{"formula": "cesium iodate", "sg": "R3m", "case": "-2.4% (0001) biaxial strain, out-of-plane dimension fixed", "xc": "PBEsol", "remark": "doubtful: two programs disagree under PBEsol", "hole mass (harmonic mean over directions) [m_e]": 0.573}
{"formula": "Co3Al2", "sg": "R-3m", "case": "uniaxial strain ε = +0.8% along [0001]", "xc": "r2SCAN", "density of states within about 0.2 eV of the Fermi level [states/eV per atom]": 0.596, "spin polarisation near the Fermi level [%]": -36.90, "largest spin moment on one atom [μB]": 1.272, "energy relative to the unstrained cell [meV/atom]": 0.705, "uniaxial stress, positive in tension [GPa]": 2.209}
{"formula": "YScGa2O6", "sg": "P-3", "xc": "MACE-MPA-0 (machine-learned potential)", "volume [Å³ per atom]": 12.0}
{"formula": "CrCo2Se4", "sg": "C2/m", "xc": "PBEsol", "energy of formation [eV per atom]": -0.36}